Computed values

| formula | space group | case | functional | remark | result |
|---|---|---|---|---|---|
| low quartz (SiO2) | - | (Li(i)–N(O)) defect complex, lowest-energy configuration for each charge state | r2SCAN | the supercell may bias an open shell's anisotropy; not checked against measurements | gradient of formation energy against tensile biaxial strain, (001) plane, charge +1, p-type limit (E_F at VBM) -37 meV/%; minimum ∂E_form/∂ε over orientations, uniaxial tension along [100] with lateral relaxation, charge state +1, Fermi level at E_v -28 meV/%; upper limit over orientations of the formation energy vs. tensile strain slope, uniaxial stress along [100], charge +1, Fermi energy at the valence band edge -7 meV/% |
| cubic ZrC | Fm-3m, cubic | interstitial Sb (Sb(i)) diffusion | RPBE on r2SCAN geometries | not checked against measurements | 3D migration barrier 4.45 eV; highest saddle-point energy along the Sb diffusion path relative to bulk Sb 12.47 eV; E_int − E_min, with E_int for the true interstitial and E_min for the lowest-energy form, on a host site 3.02 eV; activation energy for migration as a true interstitial, with no stop on a host atom's site 1.44 eV |